ZrTiSi2O8 (space group Cm), Nb atom occupying a Ti lattice site, substitution level 1/4 / PET-OMat-S (machine-learned potential) / energy of substitution 1.7 eV
MgCd3Zn2O6 (space group Pm), Al atom occupying a Zn lattice site (site 1 of 2), substitution level 1/4 / DFT-r2SCAN / energy of substitution -3.4 eV
TaWMoP3 (space group R3), Zr atom occupying a Ta lattice site, substitution level 1/4 / DFT-r2SCAN / energy of substitution -0.6 eV
CsSrCO3F (space group Amm2), Na substituting for Sr, 1 in 4 / PET-OMat-S (machine-learned potential) / energy of substitution 4.4 eV
Y3PbC (space group Pm-3m), Bi substituting for Pb, 1 in 8 / DFT-HSE06 / energy of substitution 0.1 eV
ScAl2 (space group P6_3/mmc), Ta atom occupying a Sc lattice site, substitution level 1/12 / DFT-r2SCAN / energy of substitution 1.0 eV
ilmenite CoMnO3, vanadium atom occupying a Mn lattice site, substitution level 1/8 / r²SCAN+rVV10 (remark: doubtful: it includes the strain energy of another functional's geometry) / energy of substitution -1.2 eV
famatinite-type Cu3AsSe4, Cr atom occupying an As lattice site, substitution level 1/4 / optB88-vdW (remark: doubtful: it includes the strain energy of another functional's geometry) / energy of substitution -0.7 eV
ordered ScTe0.5Se0.5 (space group R3m), I atom occupying a Te lattice site, substitution level 1/7 / DFT-PBEsol / energy of substitution 0.8 eV
In3GaSe2S2 (space group Pm), P substituting for S (site 1 of 4), 1 in 8 / r²SCAN+rVV10 / energy of substitution 1.9 eV
LaRuFeSi2 (space group I-4m2), Y atom occupying a La lattice site, substitution level 1/5 / DFT-PBEsol / energy of substitution -0.1 eV
Zn2Si2As3Sb (space group C2), Se atom occupying a Sb lattice site, substitution level 1/4 / PET-MAD-S 1.6+D3(BJ) (machine-learned potential) / energy of substitution -0.5 eV
alpha-FeSi2, Al atom occupying a Si lattice site, substitution level 1/36 / r²SCAN+rVV10+SOC / energy of substitution -0.3 eV
Ba2Ag4Zn3Ga (space group C222), Pt atom occupying an Ag lattice site (site 1 of 3), substitution level 1/12 / DFT-r2SCAN / energy of substitution -1.2 eV
Pd2F5 (space group P-1), O atom occupying a F lattice site (site 2 of 3), substitution level 1/20 / AM05 (remark: doubtful: it includes the strain energy of another functional's geometry) / energy of substitution 1.6 eV
Cr2TiW2N5 (space group P3m1), B atom occupying a N lattice site (site 1 of 5), substitution level 1/20 / DFT-r2SCAN (remark: doubtful: it includes the strain energy of another functional's geometry) / energy of substitution -1.9 eV
YZnIn6 (space group P4/mmm), Sn substituting for In (site 1 of 2), 1 in 24 / OFR2 (remark: doubtful: it includes the strain energy of another functional's geometry) / energy of substitution 0.0 eV
CdInSbS (space group R3m), Ag atom occupying a Cd lattice site, substitution level 1/7 / PET-MAD-S 1.6 (machine-learned potential) / energy of substitution 0.9 eV
W3MoSe7Te (space group Pm), S atom occupying a Se lattice site (site 5 of 7), substitution level 1/28 / SG4 (remark: doubtful: it includes the strain energy of another functional's geometry) / energy of substitution -0.4 eV
Mg2Zn6S7Se (space group P3m1), Cl atom occupying a S lattice site (site 4 of 7), substitution level 1/21 / DFT-PBEsol / energy of substitution 1.6 eV
Ga4Al2N3P3 (space group P2), Si atom occupying an Al lattice site (site 1 of 2), substitution level 1/8 / r²SCAN-L (remark: doubtful: it includes the strain energy of another functional's geometry) / energy of substitution 1.2 eV
Cd2ZnTe3 (space group P1), As atom occupying a Te lattice site (site 6 of 6), substitution level 1/12 / WC (remark: doubtful: it includes the strain energy of another functional's geometry) / energy of substitution 1.1 eV
Mg2CrMn3S8 (space group R-3m), As substituting for S (next to 1 Mg and 3 Mn), 1 in 16 / DFT-PBEsol / energy of substitution 1.3 eV
ordered ZnS0.2Te0.8 (space group Cm), Ga atom occupying a Zn lattice site (next to 4 Te), substitution level 1/25 / DFT-r2SCAN (remark: doubtful) / energy of substitution 1.4 eV
β-HgS, Co atom occupying a Hg lattice site, substitution level 1/16 / PET-OMat-S+D3(BJ) (machine-learned potential) / energy of substitution 0.1 eV
In3Ga5As7Sb (space group P1), Pb atom occupying a Ga lattice site (site 2 of 5), substitution level 1/10 / r²SCAN+SOC (remark: doubtful: it includes the strain energy of another functional's geometry) / energy of substitution 1.4 eV
Hf3GaN2 (space group P6_3/mmc), C atom occupying a N lattice site, substitution level 1/16 / DFT-r2SCAN / energy of substitution 1.3 eV
ordered InSe0.5S0.5 (space group P6_3mc), Al atom occupying an In lattice site (site 1 of 4), substitution level 1/24 / r²SCAN+D3(BJ) / energy of substitution -0.4 eV
PbZnSe2 (space group P6_3mc), Bi atom occupying a Pb lattice site, substitution level 1/8 / r²SCAN+rVV10 (remark: doubtful) / energy of substitution 1.1 eV
V3Mn4Si (space group R-3m), Sn atom occupying a Si lattice site, substitution level 1/4 / DFT-r2SCAN (remark: doubtful) / energy of substitution 2.3 eV
CoPt2 (space group P-62m), Ni substituting for Pt (12-fold site), 1 in 18 / DFT-HSE06 (remark: doubtful: the reference from which the result counts may be unsound) / energy of substitution -2.0 eV
Ta5CN4 (space group P-6m2), P atom occupying a N lattice site (site 2 of 2), substitution level 1/16 / DFT-HSE06 / energy of substitution 2.9 eV